[LDA] tetragonal CuBS2 in I-42d, substitutional Mo impurity at the Cu site, 1 in 10: total spin magnetic moment of the cell = 0.998 μB, largest atomic spin magnetic moment = 0.451 μB
[HSE06] Zr4NiZn3 in P4/mmm, (110) surface, 4.6 Å film: D(E) averaged from about 0.2 eV below to about 0.2 eV above E_F = 0.632 states/eV per atom
[PBEsol] orthorhombic Cu3GeO4 in Pmn21: V/N = 11.4 Å³/atom
[MS-PBEl] trigonal In3As2Sb in P-3m1, neutral As antisite on the In site (next to 6 As), 24-atom cell: D(E) averaged from about 0.4 eV below to about 0.4 eV above E_F = 0.436 states/eV per atom
[OFR2] Y4BiTe2S in Imma (remark: doubtful: it includes the strain energy of another functional's geometry): enthalpy of mixing ΔH_mix from the Cmmm end members Y4BiTe3 and Y4BiS3 = 83.27 meV/atom
[r2SCAN] trigonal ordered Hf1.5Ti0.5BiP in P3m1: computed energy gap = 0.00 eV
[r2SCAN] monoclinic Hf2ZrS4Se2 in C2, nanosheet, 3 layers (remark: doubtful): conduction-band effective mass = 0.46 m0
[HSE06] TbAgTe2 in P-421m, (001) surface, 9.4 Å film (remark: not the ground state): electron affinity χ = 3.48 eV
[WC] tetragonal AgIn4 in I4/mmm (remark: without LO-TO splitting): highest Γ-point phonon frequency = 120 cm⁻¹
[r2SCAN] tetragonal Nb2CrRuN2 in P4mm, (110) facet, 6.4 Å film: average nearest-neighbor distance ⟨d_NN⟩ = 2.065 angstrom, z_max − z_min of the slab's atomic positions = 4.586 angstrom, min. internuclear distance = 1.956 angstrom
[LDA] WPt3 in P63/mmc: D(E) averaged from about 0.4 eV below to about 0.4 eV above E_F = 0.639 states/eV per atom
[HISS] BaMgAu2Zn, (100) film, about 9 Å thick, with Cd for the outermost Au: D(E) averaged from about 0.2 eV below to about 0.2 eV above E_F = 0.552 states/eV per atom
[PET-OMAD-S (machine-learned potential)] monoclinic ordered Zn0.5Cd0.5GePAs in C2: modulus of rigidity (Hill average) = 34.15 GPa, E_VRH = 87.86 GPa, maximum zone-centre vibrational frequency of the computational cell = 354.0 cm⁻¹, enthalpy of mixing ΔH_mix from the C2 end members CdGePAs and ZnGePAs = 8.337 meV/atom, Hill-averaged Poisson ratio = 0.286, longitudinal sound velocity v_l (polycrystalline) = 4.778 km s⁻¹
[rigid-ion Morse (force field)] Ba6ScAl3O12 in Amm2 (remark: doubtful: the cell and its end members may not have kept one structure): enthalpy of mixing ΔH_mix from the I4/mmm end members Ba3Al2O6 and Ba3Sc2O6 = 3.312 meV/atom
[r2SCAN] CaGa4 in I4/mmm, Na substituting for Ca, 1 in 9: substitution energy = 1.17 eV
[PBEsol] orthorhombic CaSc2O4 in Cmcm: formation energy per atom = -3.47 eV atom⁻¹